DFT results

## Sc2Ag2Ti2Se7S [Cm]
r2SCAN meta-GGA results
ScAgTiS4–ScAgTiSe4 mixing energy (Imma endmembers as reference): 4.028 meV atom⁻¹